{"formula": "initially clean Al(100) with 3.1 Cl atoms added per nm²", "case": "recoil ejection of AlCl from the surface, kick along the outward normal to the group fragment of 1 Al and 1 Cl as a whole with ligands that it shared with its neighbours, which has 6 Al-Al and 1 Cl-Al bonds to the surface and whose Al lies 3.98 Å below the highest atom, 1.27 nm² cell at 0 K, one trajectory after a recoil of 4.351 eV", "xc": "r2SCAN molecular dynamics", "force pulling the fragment of 1 Al and 1 Cl back (at 15.17 fs) [eV/Å]": 1.51, "force pulling the fragment of 1 Al and 1 Cl back (at 31.4 fs) [eV/Å]": 1.67, "force pulling the fragment of 1 Al and 1 Cl back (at 49.19 fs) [eV/Å]": 1.39, "force pulling the fragment of 1 Al and 1 Cl back (at 67.57 fs) [eV/Å]": 1.13, "force pulling the fragment of 1 Al and 1 Cl back (at 93.01 fs) [eV/Å]": 0.87, "force pulling the fragment of 1 Al and 1 Cl back (at 120.28 fs) [eV/Å]": 0.76}